Simulation summary

According to r2SCAN+rVV10, BaSr2Al2As4 (space group C2/m) has an average volume per atom of 29.1 Å³/atom.
At the r2SCAN+U level, CuSO$_{4}$·3H$_{2}$O (space group No. 9) shows a ΔH$_{f}$ of -1.21 eV per atom. When CuSO4·3H2O (Cc) is measured, the formation enthalpy is -1684 kJ/mol for CuSO4(H2O)3 (298.15 K).
At the DFT (r2SCAN) level, Ag$_{7}$Al (space group No. 123) shows an interband ε$_{2}$ at 0.5 eV of 83, an interband ε$_{2}$ at 0.75 eV of 29, an interband ε$_{2}$ at 1 eV of 17, an interband ε$_{2}$ at 1.25 eV of 12, an interband ε$_{2}$ at 1.5 eV of 8.3 and an interband ε$_{2}$ at 2 eV of 2.6.
At the r2SCAN shifted to the HSE06 gap level, La$_{2}$SeF$_{4}$ (space group No. 136) shows a static refractive index n(0) of 1.98, a high-frequency dielectric constant of 3.93, a refractive index at 589 nm of 2.03, a Δn(λ → ∞) of 0.029, a birefringence (λ = 589 nm) of 0.032 and a V-number of 28.
At the DFT (r2SCAN) level, Mn$_{2}$ZrAl (space group No. 225) shows an elastic shear modulus of 49.5 GPa, an elastic modulus of 125 GPa, a lateral contraction ratio ν of 0.26, a mass per unit volume of 5.87 g/cm³, a bulk modulus under hydrostatic loading of 85.8 GPa and an A$_{U}$ of 1.8.
At the r2SCAN+U level, KNiFeF$_{6}$ (space group No. 149) shows a magnetic moment of 0.33 μB per atom.
According to r2SCAN+rVV10, CsSrPSe$_{4}$ (space group No. 11) has an average Bader volume per Cs atom of 39.1 Å^3, an average Bader volume per Sr atom of 19.6 Å^3, an average Bader volume per P atom of 14.4 Å^3 and an average Bader volume per Se atom of 36.9 Å^3.
At the r2SCAN+rVV10 level, Cs2AgBi (space group Cmcm) shows an average Bader volume per Cs atom of 41.9 Å^3, an average Bader volume per Ag atom of 35.0 Å^3 and an average Bader volume per Bi atom of 51.5 Å^3.
At the DFT (r2SCAN) level, Y$_{3}$ReO$_{8}$ (space group No. 14) shows an average Bader volume per Y atom of 12.1 Å^3, an average Bader volume per Re atom of 8.4 Å^3 and an average Bader volume per O atom of 12.5 Å^3.
At the r2SCAN+U shifted to the HSE06 gap level, AcMo$_{3}$(BO$_{3}$)$_{4}$ (space group No. 155) shows an ordinary index n$_{o}$ at 589 nm (E ⊥ c) of 2.02 and a n$_{c}$(589 nm) of 1.94.
According to r2SCAN+rVV10 shifted to the HSE06 gap, W$_{2}$MoSe$_{4}$S$_{2}$ (space group No. 156) has a calculated excess of the optical onset over the energy gap of 0.79 eV, a direct absorption onset at α = 10 μm⁻¹ of 2.17 eV, a coefficient of direct absorption for 589 nm light of 8.7 per μm and a photovoltaic efficiency limit of a 0.5 μm film from direct optical transitions of 13.2 %.
At the r2SCAN+rVV10 level, Rb$_{2}$Tl$_{2}$SnCl$_{6}$ (space group No. 12) shows a number of electrons in occupied 4p states per Rb atom of 6.0, a normalized first moment of the occupied Rb 4p projected density of states about the VBM of -9.97 eV, a number of electrons in occupied 6s states per Tl atom of 1.9, a normalized first moment of the occupied Tl 6s projected density of states about the VBM of -3.84 eV, a number of electrons in occupied 6p states per Tl atom of 0.7 and a number of electrons in occupied 5s states per Sn atom of 1.9.
At the DFT (r2SCAN) level, Ti$_{5}$Pt$_{4}$Au (space group No. 123) shows a calculated E$_{g}$ of 0.00 eV.
At the r2SCAN+U level, Pb$_{2}$Bi$_{2}$NiTi$_{3}$O$_{12}$ (space group No. 1) shows a largest on-site spin moment (sphere-integrated) of 1.67 Bohr magnetons.
At the r2SCAN + SOC level, FrSnBr$_{3}$ (space group No. 221) shows a valence-band spin splitting Δ$_{v}$ of 0.00 meV, an α (VB spin splitting) of 0.00 eV Å, a spin-splitting energy ΔE (CB) of 0.00 meV and a conduction band spin splitting parameter α$_{c}$ of 0.00 eV Å.
According to DFT (r2SCAN), La$_{6}$Ru$_{3}$Ag (space group No. 11) has an average Bader volume per La atom of 26.8 Å^3, an average Bader volume per Ru atom of 31.8 Å^3 and an average Bader volume per Ag atom of 35.5 Å^3.
According to DFT (r2SCAN), FrRb$_{3}$Au$_{4}$ (space group No. 166) has an electron effective mass of 0.25 m₀.
At the DFT (r2SCAN) level, NiPt (space group P2) shows an ω$_{p}$ of 4.42 eV, an RMS Fermi velocity of 3.42 ×10⁵ m/s, a ρλ of 10.5 ×10⁻¹⁶ Ω m², a lowest plasma frequency ω$_{p}$ of 3.98 eV, a maximum plasma frequency of 4.82 eV and a ρλ along the most favorable axis of 9.90 ×10⁻¹⁶ Ω m².
According to hybrid DFT (HSE06), CrVW$_{2}$O$_{8}$ (space group No. 65) has a calculated smallest direct gap of 0.98 eV.
According to DFT (r2SCAN), Sc$_{3}$VO$_{7}$ (space group No. 20) has an average Sc Bader charge of 2.12 e, an average V Bader charge of 2.40 e and an average O Bader charge of -1.25 e.
According to r2SCAN shifted to the HSE06 gap + SOC, iodyl fluoride (IO$_{2}$F) (space group No. 19) has a refractive index for 589 nm light polarised parallel to the a-axis of 2.07, a refractive index along the b axis at 589 nm of 2.22 and a n$_{c}$(589 nm) of 2.14.
At the DFT (r2SCAN) level, Sr2Ir4ZnSn3 (space group P-4m2) shows a partial DOS of Sr 4d states at E$_{F}$ per eV and Sr atom of 0.29, a partial DOS of Ir 5d states at E$_{F}$ per eV and Ir atom of 0.38, a partial DOS of Zn 3d states at E$_{F}$ per eV and Zn atom of 0.011, a partial DOS of Sn 5s states at E$_{F}$ per eV and Sn atom of 0.060 and a partial DOS of Sn 5p states at E$_{F}$ per eV and Sn atom of 0.29.
According to r2SCAN+rVV10, Mg$_{7}$Bi$_{5}$ (space group No. 12) has an absorptive part ε$_{2}$ of the interband dielectric function averaged from 800 to 2500 nm of 3.3.
According to DFT (r2SCAN), CaNi$_{9}$Si$_{2}$ (space group No. 141) has a D(E$_{F}$) of 0.86 per eV per atom.